Simulation summary

r²SCAN run on orthorhombic lanthanum sulfide chloride (Pnma) finished: mass density = 4.748 g/cc, ⟨dNN⟩ = 2.907 angstrom, lattice constant a = 7.450 angstrom, b lattice parameter = 4.304 angstrom, c = 9.006 angstrom, mean bond length between the S site and its 13 nearest neighbours = 3.395 angstrom; vs experiment: LaSCl (orthorhombic, α-CeSI type, Pbca): density 4.16 g/cm³ (X-ray density, X-ray powder diffraction)
PBEsol run on hcp Pd (P63/mmc) finished: mass density = 12.09 g/cc, ⟨dNN⟩ = 2.718 angstrom, lattice constant a = 2.718 angstrom, c = 4.569 angstrom, mean bond length between the Pd site and its 12 nearest neighbours = 2.745 angstrom; vs experiment: Pd (cubic, Fm-3m): density 12 g/cm³ (293 K)
EAM (force field) run on orthorhombic Au₃Cu₅ (Cmmm), +2.4% biaxial strain in the (001) plane, other dimensions held finished: softest optical mode frequency at q = 0 (negative if unstable) = 64.33 cm^-1
HSE06 run on monoclinic Sc₂NbSiO₇ (Cm), on the lattice of Sc2NbVO7 (remark: doubtful: a missing or small moment may come from starting with too little spin, or none) finished: density of states within about 0.4 eV of the Fermi energy = 0.214 states/eV per atom